First-principles data

* zinc-blende GaAs, selenium–hydrogen defect pair (Se(As)–H(i)), charge +1, spin 1/2, about C3v symmetry, nucleus: As with 4 Ga at 2.44 to 2.45 Å, 8.56 Å from the atom with the most spin, mean of 3 alike: HSE06 (remark: this charge is never the stable one) eQV_zz/h at the ⁷⁵As nucleus -6.63 MHz, electric field gradient asymmetry parameter 0.08, local spin population from Voronoi analysis 0.011 electrons, s-orbital spin population in the atom's PAW sphere 0.001 electrons, PAW-sphere p spin population of the atom 0.006 electrons